Computed values

* Si substituting for Cu at the coincidence interface of Al-terminated θ-CuAl$_2$(001) with Ta-terminated WC-type TaN(0001), most stable site, one solute atom per 1.08 nm², matched at 3:15 surface cells, rotated by 15°, TaN strained by 0.1% and -3.7%: r²SCAN (remark: an idealized interface, with no sites tried inside the TaN) shortest Si-Cu distance from the solute 2.36 Å, shortest Si-Al distance from the solute 2.53 Å, Bader charge of the Si solute -1.68 e, Voronoi volume of the Si solute 15.1 Å³